TiWMo2Si8 in P4/mmm by PET-OMat-S (machine-learned potential) -> formation energy from the elements -0.43 eV atom⁻¹
CaTiO3 in R-3 by r2SCAN -> formation energy from the elements -3.40 eV atom⁻¹; vs observed: CaTiO3 (Pnma): formation enthalpy = -1660.6 kJ/mol, or -3.4422 eV/atom (298 K)
Sn3Ge2Si in I-4m2 by rev-vdW-DF2 -> formation energy from the elements 0.09 eV atom⁻¹
YInSe<sub>2</sub> in R3m by PBEsol -> formation energy from the elements -1.27 eV atom⁻¹